Task: estimate the r²SCAN with HSE06 band edges result for an Al$_{\mathrm{Zr}}$ center in Zr$_3$Ca$_2$O$_8$ in C2/m (2a position with (x, y, z) = (0, 0, 0)).
Answer: lower bound on the Huang Rhys factor (electron capture at charge 0) 23.1

Q: What does r²SCAN with HSE06 band edges give for Cl on O's site in AlVO4 in P-1 (site 2i at 0.48 0.38 0.29) (remark: further charges may be stable)?
A: The lower bound on the Huang Rhys factor (hole capture at charge 0) is 12.4.